Simulation summary

Within r2SCAN, one hydrogen atom captured by a single vacancy in Ta in P4<sub>2</sub>/mnm (the lowest of the inequivalent Ta sites, equilibrium vacancy concentration, 1 bar H<sub>2</sub>, compound formation suppressed) (remark: not checked against measurements) is found to have a base-10 logarithm of the solid solubility of hydrogen at 100 °C in atoms per matrix atom of -34.9, a base-10 logarithm of the solid solubility of hydrogen at 400 °C in atoms per matrix atom of -21.0 and a base-10 logarithm of the solid solubility of hydrogen at 800 °C in atoms per matrix atom of -14.5.